Hf2SrBaO6 (P4/mmm, #123), under biaxial strain of -0.75% in the (001) plane / PET-OMAD-S (machine-learned potential) / energy relative to the unstrained cell: 1.946 meV/atom / mean in-plane stress, positive in tension: -2.996 GPa
YBe2N2Cl (P-6m2, #187), under biaxial strain of -1.6% in the (0001) plane / GGA-PBE / energy relative to the unstrained cell: 7.035 meV/atom / mean in-plane stress, positive in tension: -5.721 GPa
Pb3AgAu (C2, #5), uniaxial ε_[001] = -4.5%, ε_⊥ = 0 / PET-MAD-S 1.6 (machine-learned potential) / energy relative to the unstrained cell: 11.37 meV/atom / uniaxial stress, positive in tension: -3.182 GPa
K2PtC2 (P-3m1), +1% biaxial strain in the (0001) plane / GGA-PBEsol / energy relative to the unstrained cell: 0.694 meV/atom / mean in-plane stress, positive in tension: 0.552 GPa
ordered Mg0.5Zn0.5O (P-4m2, #115), under biaxial strain of -0.8% in the (110) plane / PET-OMat-S (machine-learned potential) / energy relative to the unstrained cell: 0.556 meV/atom / mean in-plane stress, positive in tension: -0.922 GPa
GeSi6C (Pm, #6), under biaxial strain of +2% in the (010) plane / GGA-PBEsol / energy relative to the unstrained cell: 9.073 meV/atom / mean in-plane stress, positive in tension: 4.133 GPa
AlCo2Mo (Fm-3m, #225), -3% axial strain in the [001] direction / SevenNet-l3i5 (machine-learned potential) / energy relative to the unstrained cell: -1.894 meV/atom / uniaxial stress, positive in tension: 1.438 GPa
rhombohedral potassium niobate, +0.5% axial strain in the [11-20] direction / GGA-PBE / energy relative to the unstrained cell: 0.036 meV/atom / uniaxial stress, positive in tension: 0.179 GPa
NiCoTiSi6 (P3m1, #156), +2% axial strain in the [1-100] direction / SevenNet-0 (machine-learned potential) / energy relative to the unstrained cell: 1.499 meV/atom / uniaxial stress, positive in tension: 1.669 GPa
ordered Si0.5Ge0.5 (Imm2, #44), under biaxial strain of -1% in the (001) plane / GGA-PBE / energy relative to the unstrained cell: 2.534 meV/atom / mean in-plane stress, positive in tension: -1.851 GPa
MnFePtNi5 (Immm), +2% uniaxial strain along [001] / SevenNet-0 (machine-learned potential) / energy relative to the unstrained cell: 1.608 meV/atom / uniaxial stress, positive in tension: 2.266 GPa
ordered GeS0.5Te0.5 (Cm, #8), under biaxial strain of -3% in the (100) plane / GGA-PBE / energy relative to the unstrained cell: 12.02 meV/atom / mean in-plane stress, positive in tension: -2.469 GPa
CdBa2B6O12 (R-3, #148), sheared by +1.5% between the [1-100] and [0001] axes / SevenNet-l3i5 (machine-learned potential) / energy relative to the unstrained cell: 0.089 meV/atom / shear stress: 0.149 GPa
ordered Ge0.25Si0.75 (Cm, #8), uniaxial ε_[100] = +1%, ε_⊥ = 0 / SevenNet-l3i5 (machine-learned potential) / energy relative to the unstrained cell: 0.968 meV/atom / uniaxial stress, positive in tension: 1.446 GPa
Ni2CoFe (Pmma, #51), under biaxial strain of +1.6% in the (001) plane / GGA-PBEsol (remark: doubtful) / energy relative to the unstrained cell: 7.326 meV/atom
Ni3PdSi4 (Pm, #6), under biaxial strain of +0.75% in the (001) plane / GFN1-xTB (tight binding) (remark: doubtful: it relaxed to a cell whose proportions differ from the given one's by over 8%) / energy relative to the unstrained cell: 0.433 meV/atom / mean in-plane stress, positive in tension: 0.888 GPa
Co2SSb2O (Pm, #6), under biaxial strain of +1.5% in the (010) plane / GGA-PBE / energy relative to the unstrained cell: 4.325 meV/atom / mean in-plane stress, positive in tension: 2.816 GPa
Pb3CuZr5 (P63/mcm, #193), under biaxial strain of -0.5% in the (0001) plane / EAM (force field) (remark: doubtful: it relaxed to a cell whose proportions differ from the given one's by over 8%) / energy relative to the unstrained cell: 0.305 meV/atom / mean in-plane stress, positive in tension: -0.381 GPa
NiPtCoAl (Pmmm, #47), -2% axial strain in the [001] direction / PET-OMat-S (machine-learned potential) / energy relative to the unstrained cell: 2.013 meV/atom / uniaxial stress, positive in tension: -2.519 GPa
Ga3Al2PAs4 (R3m), +1% uniaxial strain along [0001] / MACE-MPA-0+D3(BJ) (machine-learned potential) / energy relative to the unstrained cell: 0.879 meV/atom / uniaxial stress, positive in tension: 1.256 GPa
LaSb2As3 (P-6m2), +1.5% biaxial strain in the (10-10) plane / PET-OMAD-S (machine-learned potential) / energy relative to the unstrained cell: 2.645 meV/atom / mean in-plane stress, positive in tension: 1.093 GPa
CuAg2Co3 (P3m1, #156), under biaxial strain of -1.6% in the (0001) plane / EAM (force field) / energy relative to the unstrained cell: 5.549 meV/atom / mean in-plane stress, positive in tension: -4.251 GPa
wurtzite AlAs (P63mc), -2.4% uniaxial strain along [11-20] / GGA-PBEsol / energy relative to the unstrained cell: 4.567 meV/atom / uniaxial stress, positive in tension: -2.652 GPa
Hf2VN3 (P-3m1), +1.2% biaxial strain in the (11-20) plane / MACE-MPA-0 (machine-learned potential) / energy relative to the unstrained cell: 4.128 meV/atom / mean in-plane stress, positive in tension: 5.021 GPa